Calculated properties

r2SCAN meta-GGA predicts that a (103)-oriented surface of FeCo₂ [P4/mmm] has a work function of 4.8 eV.
r2SCAN meta-GGA gives Na₄Pt₃O₈ [R3̄m] a magnetic moment of 0.0 μB/atom.
r2SCAN meta-GGA gives Sr₂Pt₇Al₁₂ [P6̄] a volume of 17 Å³/atom.
r2SCAN meta-GGA gives TcCo₄Sn₆ [I4̄2m] a magnetic moment of 0.0 μB/atom.
r2SCAN meta-GGA predicts that SrTe2 [I4/mcm] has an electronic permittivity by r2SCAN of 8.21.
r2SCAN meta-GGA predicts that SmHO [F4̄3m] (remark: 4f moments left out) has a magnetic moment of 0.0 μB/atom.
r2SCAN meta-GGA gives LaOsSi₂ [P2₁/m] a formation energy of -0.8 eV/atom.
r2SCAN meta-GGA gives BaAg₂In₅ [Immm] a shear modulus of 24 GPa and a Young's modulus of 61 GPa.